First-principles data

Calculations on Ca2Ni3Ru3B4 (P6/mmm) with r2SCAN yield a volume of 12.1 Å³/atom.